Calculations on a (101) slab of ReWON3H2 (space group Pm, #6) with r2SCAN+rVV10 (remark: may be polar) yield a surface energy of 1.99 J/m².